| crystal | system | method | remark | result |
|---|---|---|---|---|
| H-terminated Si(111) (one H per surface Si atom) | etch step (*Si)SiI3 + HI(g) → *SiH + SiI4(g) (HI breaking the last Si-Si back bond; once the site has reacted with 2 HI), simulation box with 1.15 nm² in-plane area | rev-vdW-DF2//r²SCAN+rVV10 | r2SCAN+rVV10 missed its lab check on barriers; a lower path may exist; other bonds change too | E_act (adsorbed reactants → TS) 1.40 eV; relative TS energy (separated reactants = 0) 1.12 eV; max(E_later − E_earlier) over all pairs of states on the reaction pathway, desorption included 1.40 eV |
| α-cristobalite SiO2(101) with a single-silanol density of 4.9 nm⁻² | reaction O-W(NtBu)2(NMe2)* + H → O-W(NtBu)2* + HNMe2 (ligand's removal by a hydrogen atom; following O-H* + W(NtBu)2(NMe2)2 → O-W(NtBu)2(NMe2)* + HNMe2; the grafted W is bonded to one O of the surface), simulation box cross-sectional area: 1.63 nm2 | RPBE//r²SCAN+rVV10 | not checked against measurements; the surface has already gained unpaired spins | E_act (adsorbed reactants → TS) 0.36 eV |
| β-Si3N4(0001) with respective NH2 and NH surface densities of 6.0 and 6.0 nm⁻² | reaction N-H* + PO(OMe)3 → N-PO(OMe)2* + MeOH (first ligand exchange), simulation box cross-sectional area: 1.50 nm2 | HSE06-D3(BJ)//r²SCAN+rVV10 | r2SCAN+rVV10 missed its lab check on barriers | E_act (adsorbed reactants → TS) 1.74 eV; relative energy of the TS (separated reactants = 0) 1.04 eV; activation barrier for the reverse reaction, starting from the adsorbed products 1.83 eV; overall barrier Eb (biggest climb from any state to a downstream state, up to and including desorption) 1.74 eV |
| hydroxylated monoclinic HfO2(-111), with 2.3 terminal OH, 2.3 bridging OH and 2.3 H2O per nm² | reaction O-H* + ZnEt2 → O-ZnEt* + C2H6 (first ligand exchange), 1.31 nm² cell | HSE06-D3(BJ)//r²SCAN+rVV10 | r2SCAN+rVV10 missed its lab check on barriers; other bonds change too | barrier height referenced to the adsorbed state 0.63 eV; saddle-point energy relative to the separated reactants -0.50 eV; Ea,rev (from adsorbed products) 1.14 eV; max(Ej − Ei) over all states i and later states j of the reaction path, including the desorbed state 0.63 eV |
| Ge(110) with one F on each top Ge atom | etch step (*Ge)GeF3 + Br(g) → *Ge• + GeBrF3(g) (Br• breaking the last Ge-Ge back bond; once the site has reacted with 2 F2), periodic surface cell, 1.36 nm² in area | HSE06-D3(BJ)//r²SCAN+rVV10 with a ωB97M-V cluster correction | r2SCAN+rVV10 missed its lab check on barriers; semilocal DFT tends to lower or remove radicals' barriers | E(TS) − E(adsorbed state) 0.40 eV |
| hydrogen-terminated Ge(001)-2×1 surface | reaction H* + H* → H2(g) (recombinative desorption) at facing atoms of two dimer rows (Ge-H and Sn-H), slab model with a 2.56 nm² lateral cell | RPBE//r²SCAN+rVV10 | r2SCAN+rVV10 missed its lab check on barriers | energy barrier 1.40 eV; Ea,rev (from adsorbed products) 0.35 eV |
| fluorinated α-Al2O3(0001), with 5.1 terminal F and 5.1 bridging F per nm² | etch step *AlF2 + HCl(g) → *AlF2-Cl + H (on 1 O) (HCl splitting its H-Cl bond), 1.37 nm² cell | HSE06-D3(BJ)//r²SCAN+rVV10 | not checked against measurements | E_act (adsorbed reactants → TS) 0.73 eV; relative TS energy (separated reactants = 0) 0.34 eV; Ea,rev 0.68 eV; overall Ea (max. rise from any state to a later state) 0.73 eV |
| hydroxylated bixbyite In2O3(111) with 3.4 bridging OH/nm² | reaction O-H* + InBr3 → O-InBr2* + HBr (first ligand exchange), slab model with a 1.78 nm² lateral cell | RPBE//r²SCAN+rVV10 | r2SCAN+rVV10 missed its lab check on barriers; the saddle may be that of another motion | barrier height referenced to the adsorbed state 1.37 eV; saddle-point energy relative to the separated reactants 0.61 eV; reverse activation barrier with an intermediate as starting state 0.25 eV; max(Ej − Ei) over all states i and later states j of the reaction path, including the desorbed state 1.37 eV |
| Si-rich hydrogenated amorphous silicon nitride (a-SiN:H, 13 at.% H, Si52N56H16 supercell) | reaction Si-H + NH3 → Si-NH2 + H2 of one molecule with one Si-H bond, attack at Si bearing 1 H and 3 N, leaving H attached to 1 Si, at one 1.48 Å bond selected for a low-energy TS | PBE0-D3(BJ) on r²SCAN+rVV10 geometries | barely checked against measurements; the glass is a bond-switching model; other bonds change too; probably about 0.2 eV too low, to judge by coupled cluster on molecules; includes the molecule's move from another atom, where it may react more easily; a higher saddle may lie on the way | ΔE‡ relative to the molecule's lowest minimum beside the bond 1.43 eV |
| GaAs(100) (2×2) with As-dimer termination, one H on each dimer | etch step *Ga + *AsH + HF(g) + NH3(g) → *Ga-F + *AsH-H + NH3(g) (HF splitting its H-F bond over Ga and AsH, with NH3 as the proton's relay), periodic surface cell, 1.28 nm² in area | HSE06-D3(BJ)//r²SCAN+rVV10 | not checked against measurements; a higher saddle may lie on the way; a lower path may exist; the saddle covers only a later part of the step | E(TS) − E(adsorbed state) 1.13 eV; transition-state energy vs. reactants at infinite separation 0.07 eV |
| InF3 surface with (01-12) orientation | ligand transfer F* + SiBr4 → Br* + SiFBr3, which hands Br to a top In atom (originally bonded to 6 F), periodic surface cell, 1.17 nm² in area | rev-vdW-DF2//r²SCAN+rVV10 | r2SCAN+rVV10 missed its lab check on barriers | E(TS) − E(adsorbed state) 0.28 eV; transition-state energy vs. reactants at infinite separation -0.09 eV; reverse activation barrier relative to the adsorbed products 1.03 eV |
| clean monoclinic ZrO2(-111) | reaction SiCl3* → SiCl2* + Cl* (further dissociation; following Si2Cl6 → SiCl3* + SiCl3*; the grafted Si is bonded to one O of the surface; SiCl3 = trichlorosilyl), slab model with a 1.33 nm² lateral cell | RPBE//r²SCAN+rVV10 | not checked against measurements; the saddle covers only part of the step | energy barrier 1.04 eV; Ea,rev 0.74 eV |
| hydroxylated rutile SnO2(110) with 4.7 on-top OH and 4.7 bridging OH per square nanometre | reaction O-H* + SnBr4 → O-SnBr3* + HBr (first ligand exchange), slab model with a 1.29 nm² lateral cell | HSE06-D3(BJ)//r²SCAN+rVV10 | r2SCAN+rVV10 missed its lab check on barriers; a lower path may exist; sensitive to the slab's thickness | barrier height referenced to the adsorbed state 1.23 eV; saddle-point energy relative to the separated reactants 0.37 eV; Ea,rev (from adsorbed products) 0.74 eV; max(Ej − Ei) over all states i and later states j of the reaction path, including the desorbed state 1.23 eV |
| otherwise adsorbate-free GaP(001) in the 2×4 mixed-dimer structure | reaction AsH3(g) + CH3* → AsH2* + CH4(g) (exchange with a surface group; the molecule's H atom bonds to the surface group's C atom, and the rest of the molecule stays on the surface) at a surface Ga atom, neighbouring P site occupied by H, cell area 2.36 nm² | r²SCAN+rVV10 | not checked against measurements; the barrier may be largely the molecule's release from another site | barrier height referenced to the adsorbed state 1.68 eV; saddle-point energy relative to the separated reactants 1.12 eV; Ea,rev (from adsorbed products) 1.84 eV |
| uncovered In0.5Ga0.5As (110) crystal face | etch step *AsH + HF(g) → F (on 1 Ga) + *AsH-H (HF splitting its H-F bond; once the site has reacted with 1 HF), simulation box with 1.46 nm² in-plane area | HSE06-D3(BJ)//r²SCAN+rVV10 | not checked against measurements; a lower path may exist; the alloy is an ordered stand-in | E_act (adsorbed reactants → TS) 1.45 eV; relative TS energy (separated reactants = 0) 0.46 eV; Ea,rev 0.30 eV |
| Si0.5Ge0.5(100)-(2×1) with its dimer atoms each bearing one Cl | etch step (*Si)SiCl3 + Cl(g) → *Si• + SiCl4(g) (Cl• breaking the last Si-Si back bond; once the site has reacted with 2 Cl2), initial bonded neighbors of one Si at the site: Cl 2.05 Å, Cl 2.06 Å, Cl 2.06 Å, Si 2.46 Å, 1.22 nm² slab cell | rev-vdW-DF2//r²SCAN+rVV10 | r2SCAN+rVV10 missed its lab check on barriers; includes the strain of a crowded layer; one random arrangement of the alloy; semilocal DFT tends to lower or remove radicals' barriers | E(TS) − E(adsorbed state) 0.30 eV; reverse activation barrier relative to the adsorbed products 3.91 eV |
| GaN(10-10) surface with one NH2 bonded to each topmost Ga atom and one H to each topmost N atom | reaction N-H* + InMe3 → N-InMe2* + CH4 (first ligand exchange), simulation box cross-sectional area: 0.99 nm2 | rev-vdW-DF2//r²SCAN+rVV10 | r2SCAN+rVV10 missed its lab check on barriers; a lower path may exist | E_act (adsorbed reactants → TS) 1.38 eV; relative energy of the TS (separated reactants = 0) 0.48 eV; activation barrier for the reverse reaction, starting from the adsorbed products 1.63 eV; overall barrier Eb (biggest climb from any state to a downstream state, up to and including desorption) 1.38 eV |
| clean Ta(110) | reaction SiCl4 → SiCl3* + Cl* (dissociative adsorption), slab model with a 1.23 nm² lateral cell | RPBE//r²SCAN+rVV10 | r2SCAN+rVV10 missed its lab check on barriers | barrier height referenced to the adsorbed state 0.03 eV; saddle-point energy relative to the separated reactants 0.67 eV; energetic span of the reaction path (largest rise from any state to a later one) 0.67 eV |
| clean Pt(111) | reaction C5H5* → C5H4* + H* (ligand's decomposition on a metal; following CpH → C5H5* + H), slab model with a 1.07 nm² lateral cell | r²SCAN+rVV10 | its electronic state is in doubt | energy barrier 1.41 eV; Ea,rev 0.46 eV |